Computed values

Within ωB97M-V//r2SCAN+rVV10, CO2 on dehydrated amorphous SiO2 with strained, exposed Si and 1.4 free OH/nm² (coverage 0.69 per nm², reacted: 1 of its O on 1 Si, its C on 1 O, inserted into a surface bond, and in the surface 1 Si-O bond opened and 1 Si-O bond formed) (remark: the same calculation in r2SCAN+rVV10 missed its lab check; one small patch, and a learned potential made the glass; the surface is metastable, as it has a lower form; other products may be lower) is found to have a reactive adsorption energy from the gas (negative if exothermic) of -0.97 eV.